DFT results

## monoclinic Ca2PdAg (space group No. 11)
DFT (r2SCAN) results
unscreened Drude plasma frequency ħω_p: 4.52 eV
minimum unscreened plasma energy over polarizations: 3.99 eV
energy of the lowest plasmon mode: 8.76 eV
plasmonic quality factor −ε_1/ε_2 at 633 nm: 0.82
solar absorptance of an opaque sample: 39 %
T_lum (film thickness 10 nm): 41 %

## monoclinic Hf2IrZn (space group No. 11)
DFT (r2SCAN) results
unscreened Drude plasma frequency ħω_p: 3.20 eV
minimum unscreened plasma energy over polarizations: 2.55 eV
energy of the lowest plasmon mode: 15.62 eV
solar absorptance of an opaque sample: 46 %
T_lum (film thickness 10 nm): 25 %
hyperbolic spectral bandwidth Δ(ħω): 0.00 eV